DFT results

crystal & space group & case & method & result \\
\hline
Ba$_2$TiRuO$_6$ & P4/mmm & - & DFT-PBEsol & length of lattice vector a 3.963 Å; cell length c 7.989 Å; density 6.877 g/cm3; mean nearest-neighbour distance 2.142 Å; shortest bond length from Ti to its first coordination sphere 1.970 Å; distance from Ti to its farthest first-shell neighbor 1.981 Å \\
RhCo$_5$Al$_6$ & P4/mmm & - & DFT-PBEsol & length of lattice vector a 2.854 Å; cell length c 17.06 Å; density 6.684 g/cm3; mean nearest-neighbour distance 2.459 Å \\
CoGa2 & P4/mmm & on the lattice of AgGa2 & WC & net spin moment 0.13 μB/atom \\
GaAlN$_2$ & Pmn2$_1$ & (001)-plane biaxial strain: +1.6% & GW (G₀W₀@PBE) & theoretical minimum direct band gap 3.902 eV \\